We ran r2SCAN shifted to the HSE06 gap on Sr$_2$YRuO$_6$ (strontium yttrium ruthenate) (#225) and found that its zero-frequency electronic refractive index is 2.21, its clamped-ion dielectric permittivity ε(∞) is 4.86, its refractive index at 589 nm is 2.35, its energy at which direct absorption first reaches 1 per micrometre is 2.98 eV, its computed onset energy in excess of the band gap E$_g$ is 0.86 eV and its energy at which direct absorption first reaches 10 per micrometre is 3.08 eV. When MgZnO2 (I-42d) is calculated with r2SCAN shifted to the HSE06 gap, the zero-frequency electronic refractive index is 1.78, the clamped-ion dielectric permittivity ε(∞) is 3.15, the refractive index at 589 nm is 1.81, the birefringence in the long-wavelength limit is 0.003, the birefringence Δn at 589 nm is 0.004 and the Abbe number is 27. When Ra$_2$SrRhO$_6$ (#225) is calculated with r2SCAN shifted to the HSE06 gap, the zero-frequency electronic refractive index is 2.60, the clamped-ion dielectric permittivity ε(∞) is 6.76, the refractive index at 589 nm is 2.82, the energy at which direct absorption first reaches 1 per micrometre is 1.70 eV, the computed onset energy in excess of the band gap E$_g$ is 0.39 eV and the energy at which direct absorption first reaches 10 per micrometre is 1.82 eV. When orthorhombic PZO is calculated with r2SCAN shifted to the HSE06 gap, the zero-frequency electronic refractive index is 2.32, the clamped-ion dielectric permittivity ε(∞) is 5.39, the refractive index at 589 nm is 2.41, the birefringence in the long-wavelength limit is 0.033, the birefringence Δn at 589 nm is 0.039 and the Abbe number is 22. In the lab, it shows a refractive index of 2.16 (at 589 nm, least principal value) and an electronic permittivity of 4.8.